DFT results

At the DFT-r2SCAN level, a single interstitial Zr atom in a-W₃₆Si₁₄N₅₀ (relaxation started from the biggest holes in the network, averaged over sites) (remark: a learned potential made the glass) shows a Bader partial charge of zirconium at rest, not at the saddle point of 2.14 e, a Bader atomic volume of Zr in the relaxed resting position of 12.8 Å3, a magnetic moment of Zr at rest (not at a saddle point) of 0 Bohr magnetons and a nearest-neighbor distance of Zr in the relaxed structure of 2.11 angstrom.
At the DFT-r2SCAN level, a complex of an O monovacancy and a La-on-Zr substitution in baddeleyite (zirconia) (charge +1, on the O site with 3 Zr at 2.05 to 2.16 Å, atom: Zr with 6 O at 2.04 to 2.16 Å, 2.3 Å from the defect) shows a ground-state q_Bader(Zr) of 2.61 e and a Δq_Bader(Zr) relative to the pristine bulk of -0.05 e.
According to r2SCAN on r2SCAN+rVV10 geometries, a Zr atom (bonded to 4 Cl, and to O and F of the surface) of intact adsorbed ZrCl4 on fluorinated (001)-oriented m-HfO₂ slab with 7.6 bridge-bonded F atoms per nm² (θ = 0.95 nm⁻²) (remark: one of several forms of this termination; the surface is metastable, as it has a lower form) has a Bader atomic charge q(Zr) in the electronic ground state of 2.46 e, a QTAIM charge of Zr in the presence of the core hole, including the hole's charge of 2.41 e and a core-hole-induced increase in the adsorbate's Bader electron count (overestimates CT) of 0.28.
At the DFT-r2SCAN level, a Zr atom (bonded to 6 O at 2.05 to 2.26 Å and 1 F at 2.25 Å; bonded to the added F; 3.0 Å into the orthorhombic Hf0.5Zr0.5O2 from the electrode's outer plane that the polarization points away from) at interstitial F (2.1 Å into the orthorhombic Hf0.5Zr0.5O2 from the electrode's outer plane that the polarization points away from) in a stack of orthorhombic Hf0.5Zr0.5O2 between TiN(111) electrodes with 5.6 more O per nm² (remark: one small model of the interface; the oxide has a head-to-head domain wall) shows a net atomic charge of Zr from Bader analysis of the ground state of 2.66 e and an electron gain on the core-hole atom in bands within about 1 eV of the Fermi level of 0.76.